First-principles data

Calculations on the (101̄1) surface plane of Mg₈LaSb₆ [R3̄] (13.3 Å thick layer) with LDA yield a vacuum work function of 4.07 eV.
With r2SCAN, we obtain for Zn substituting for Ga (site 1 of 5) in Ba2CuGa7 [C222] (1 in 21) a DOS within ~0.4 eV of E_F of 0.359 states/eV per atom.
Calculations on substitutional As on the Si site in MnP-type PdSi [Pnma] (1 in every 16 substituted) with r2SCAN yield an a of 5.611 Å, a lattice constant b of 3.452 Å, a c-axis length of 6.156 Å, a ⟨d⟩ from the doped site to its 8 NNs of 2.644 Å and a ΔV_atom/V_atom of 0.983 %.
With HSE06, we obtain for substitutional P on the Se site in AuGaSe₂ [P4₂/m] (1 in every 16 substituted) an a of 6.562 Å, a c-axis length of 6.435 Å, a ⟨d⟩ from the doped site to its 3 NNs of 2.317 Å and a ΔV_atom/V_atom of 1.404 %.
Calculations on the (100) surface of RuIr5 [Cmmm] (5.7 Å film) with r2SCAN yield a DOS within ~0.2 eV of E_F of 1.123 states/eV per atom.
Calculations on the (112̄0) surface plane of Hf₂GeN [P6₃/mmc] (8.0 Å thick layer) with BEEF-vdW (remark: doubtful: it includes the strain energy of another functional's geometry) yield a surface energy σ of 1.72 J m⁻².
With LDA, we obtain for a neutral vacant Te site (site 1 of 3) in ordered W₀.₅Mo₀.₅S₁.₂₅Te₀.₇₅ [P3m1] (48-atom supercell, referenced to the pure elements) (remark: doubtful: it includes the strain energy of another functional's geometry) a defect formation energy of 2.16 eV.
Calculations on substitutional Ga on the Pd site (site 2 of 2) in Pd₂Al [Pnma] (1 in every 16 substituted) with r2SCAN yield a DOS within ~0.4 eV of E_F of 0.265 states/eV per atom.
With r2SCAN+rVV10, we obtain for Cu₄CoSi₂S₇ [C2] (remark: not the ground state) a calculated band gap E_g of 0.54 eV.
Calculations on In₄Al₇GeP₁₂ [P1] (dopants close together) with SOGGA yield a calculated widest gap in the density of states around E_F of 0.828 eV and a calculated gap between the highest occupied and lowest unoccupied levels of 0.263 eV.
Calculations on Ba2PbNb2O8 [R-3m] with MACE-MPA-0 (machine-learned potential) yield an elastic stiffness constant C11 of 82.92 GPa, an elastic stiffness constant C12 of 35.91 GPa, an elastic stiffness constant C13 of 58.54 GPa, an elastic stiffness constant C33 of 164.3 GPa, an elastic stiffness constant C44 of -9.42 GPa and a highest Γ-point phonon frequency of the simulation cell of 845.6 cm⁻¹.
With MACE-MPA-0 (machine-learned potential), we obtain for ordered HfZr₀.₂₅Ti₀.₇₅O [Cm] an E_f of -1.79 eV atom⁻¹.
With vdW-DF3-opt2, we obtain for the (101̄0) surface plane of Cs₃ClBr₂ [P3̄m1] (13.0 Å thick layer) (remark: doubtful: it includes the strain energy of another functional's geometry) a surface energy σ of 0.32 J m⁻².
With r2SCAN, we obtain for TiAlNb₂C₄ [C2/m] a DOS within ~0.2 eV of E_F of 0.196 states/eV per atom.
Calculations on SiS2 [Pna21] with optB88-vdW (remark: doubtful: it includes the strain energy of another functional's geometry) yield an E_f of -0.75 eV atom⁻¹. When SiS2 (Ibam) is measured, the formation enthalpy is -250.6 kJ/mol (298 K).
Calculations on the (010) surface plane of BeZnS₂ [Pmn2₁] (14.5 Å thick layer) with PET-MAD-S 1.6 (machine-learned potential) yield a surface energy σ of 0.60 J m⁻².